First-principles data

According to r²SCAN+rVV10, Cs2(N3)Br (P4/mbm) has an effective mass of electrons of 0.70 m_e.

According to r²SCAN+U, Gd2Ni2O5 (P4/mmm) has an effective mass of electrons of 0.89 m_e.

According to r²SCAN+U, RaCo3V2O8(OH)2 (R-3m) has an effective mass of electrons of 4.40 m_e.

According to r²SCAN+rVV10, potassium metathiosilicate (C2/m) has an effective mass of electrons of 0.87 m_e.

According to r²SCAN+rVV10, vanadium monotelluride (P4/nmm) has an effective mass of electrons of 3.30 m_e.

According to DFT (r2SCAN), ordered K0.2Na0.8F (C2/m) has an effective mass of electrons of 0.57 m_e.

At the DFT (r2SCAN) level, K4MnNp3O12 (Im-3m) shows an effective mass of electrons of 2.50 m_e.

According to r²SCAN+rVV10, PbPtO4 (C2/m) has an effective mass of electrons of 0.91 m_e.

According to DFT (r2SCAN), CsAc(HF2)2F2 (C2/c) has an effective mass of electrons of 0.50 m_e.

According to r²SCAN+rVV10, Cs2Zn2CrTe4 (C2/m) has an effective mass of electrons of 1.90 m_e.

According to r²SCAN+U, Li5MnOF5 (P-6m2) has an effective mass of electrons of 0.86 m_e.

According to DFT (r2SCAN), RbLiHfO3 (Cmcm) has an effective mass of electrons of 0.86 m_e.

According to DFT (r2SCAN), CsTlF3 (Fm-3m) has an effective mass of electrons of 0.72 m_e.

At the r²SCAN+rVV10 level, In2PaI4Cl2 (C2/m) shows an effective mass of electrons of 5.10 m_e.

At the r²SCAN+U level, SrUCl6 (R-3) shows an effective mass of electrons of 41.00 m_e.

According to r²SCAN+rVV10, C12H16N2O6S2 (P21/c) has an effective mass of electrons of 2.70 m_e.